Q: What does rev-vdW-DF2 give for the decomposition of surface-bound CH3CH2OH to surface-bound CH2CH2OH and H on Ru(0001) with 9.8 coadsorbed O atoms per nm² (lateral cell area: 1.02 nm²) (remark: this method missed its lab check on clean surfaces' barriers; any barrier to entering the layer is left out)?
A: The E_a,app (from the gas-phase reactant) is -0.22 eV.

Q: What does RPBE//rev-vdW-DF2 give for the reaction Mo(acac)3* → Mo(CH3C(O)CC(CH3)O)(acac)2* + H* on Mo(110) precovered with 14.3 Al per nm² (1.75 nm² cell, acac: acetylacetonate)?
A: The E_a,app (from the gas-phase reactant) is 1.72 eV.

Q: What does optB88-vdW//rev-vdW-DF2 give for the dissociation step *RhCl(CO)2 → *RhCl(CO) + *CO on B/Rh(211) with 10.3 B atoms per nm² already on the surface (lateral cell area: 1.07 nm²) (remark: the same calculation in rev-vdW-DF2 missed its lab check on clean surfaces' barriers)?
A: The E_a,app (from the gas-phase reactant) is -3.81 eV and the change in transition-state energy from the clean surface, with both energies relative to the gas is 0.47 eV.

Task: estimate the RPBE//rev-vdW-DF2 result for the reaction Ir(cod)(Cp)* → Ir(cyclo[CCHCHCHCH])(cod)* + H* on Ir(211) precovered with 1.6 (Cp) per nm² (1.82 nm² cell, cod: 1,5-cyclooctadiene) (remark: the barrier may be far too high, as the path may not begin at the reactant's lowest pose; any barrier to entering the layer is left out).
Answer: E_a,app (from the gas-phase reactant) 1.14 eV

Task: estimate the optB88-vdW//rev-vdW-DF2 result for the reaction Ti(N(CH3)2)2Cl2* → Ti(N(CH3)2)2Cl* + Cl* on Al-terminated Al3Ti(110) precovered with 17.1 H per nm² (lateral cell area: 1.4 nm²) (remark: the same calculation in rev-vdW-DF2 missed its lab check on clean surfaces' barriers; the barrier may be far too high, as the path may not begin at the reactant's lowest pose; the layer rearranges into a higher form than its reference, and a lower one may exist; the search may have missed a lower arrangement of the layer; any barrier to entering the layer is left out).
Answer: E_a,app (from the gas-phase reactant) -0.97 eV